Calculated properties

r2SCAN+rVV10 predicts that AgCd2GaSe4 in No. 6 (remark: has imaginary modes; may be too low, without LO-TO splitting) has a maximum phonon wavenumber of 265 cm⁻¹.
r2SCAN + spin-orbit coupling gives p-type conduction in Br2H12Sr7 in No. 174 a thermoelectric power (TEP) at 900 K with doping of 1e+18 per cubic centimetre of 797 μV/K, a thermoelectric power (TEP) at 900 K with doping of 1e+19 per cubic centimetre of 598 μV/K, a thermoelectric power (TEP) at 900 K with doping of 1e+20 per cubic centimetre of 400 μV/K and a thermoelectric power (TEP) at 900 K with doping of 1e+21 per cubic centimetre of 204 μV/K.
r2SCAN + spin-orbit coupling gives CdCu2GeSe3Te in No. 8 (remark: The undoped crystal's own electrons and holes change the coefficient by 10 μV/K or more up to 10¹⁸ per cm³ at 300 K, up to 10¹⁹ at 600 K and up to 10²⁰ at 900 K, and the second set's often at heavier doping and lower temperature too. Those values, of which some even have their sign reversed, hang on the gap, and on giving electrons and holes the same relaxation time. r2SCAN usually makes a gap too narrow. HSE06 gives these bands a gap of 0.72 eV) a thermoelectric power of the undoped crystal along its lowest-resistivity direction at room temperature of -170 μV/K, a thermoelectric power of the undoped crystal along its lowest-resistivity direction at 600 K of -117 μV/K, a thermoelectric power of the undoped crystal along its lowest-resistivity direction at 900 K of -63 μV/K, an undoped Seebeck coefficient along the second-best conducting direction at room temperature of -117 μV/K, an undoped Seebeck coefficient along the second-best conducting direction at 600 K of -77 μV/K and an undoped Seebeck coefficient along the second-best conducting direction at 900 K of -101 μV/K.
r2SCAN+rVV10 predicts that As2Ge3Te6 in No. 160 has a density of states at the Fermi energy including spin-orbit interaction of 0.05 per eV per atom.